Computed values

HSE06 hybrid DFT run on wurtz-stannite Ag2HgGeS4 (Pmn21) finished: formation energy from the elements = -0.32 eV atom⁻¹